DFT results

Formula & System & Functional & Remark & Result \\
\hline
amorphous oxide with a metal composition of In:Ga:Zn = 4:1:1 & O atom (bonded to 3 In and 1 Ga; 2.52 Å from the defect) at an O vacancy holding one H (charge -1; as H on metal; the missing O was bonded to 2 In and 2 Ga; nearest metals Ga at 1.8 Å, Ga at 2.2 Å, In at 2.3 Å, In at 2.3 Å and Ga at 3.4 Å) & HSE06 on r2SCAN geometries & such values missed their lab check; a learned potential made the glass; the structure isn't a minimum in HSE06; it may ionize in a larger cell; metals trap two of the electrons, and in HSE06 such forms are almost never as stable as charge +1 & ¹⁷O NMR quadrupolar coupling parameter C_Q 2.68 MHz \\
alpha-aluminum(III) oxide & complex formed by germanium at the aluminum position and carbon at the oxygen position, charge -1, atom: C with 1 Ge at 1.78 Å and 3 Al at 1.86 to 1.93 Å, part of the defect & HSE06 ΔSCF on r2SCAN geometries & such values missed their lab check & C 1s core-level binding energy shift relative to substitutional C on the Al site in charge state +1 -12.78 eV \\
reaction TiCl4* + SiI3* → TiCl3* + SiClI3* on Si-terminated TiSi(210) (axes b < c < a) & - & rev-vdW-DF2 & this method puts whole depositions too far uphill; an adsorbate has partly split & reaction energy relative to isolated adsorbed species, without coadsorbate interactions 0.48 eV \\
reaction 1/2 NiSi(s) + SiH2Cl2(g) → 1/2 NiSi2(s) + 1/2 SiCl4(g) + H2(g) & - & RPBE//rev-vdW-DF2 & not checked against measurements & ZPE-uncorrected reaction energy (electronic energies only) 0.04 eV; reaction free energy at 200 °C with each gas at 1 bar -0.15 eV; reaction free energy at 300 °C with each gas at 1 bar -0.18 eV; reaction free energy at 400 °C with each gas at 1 bar -0.21 eV \\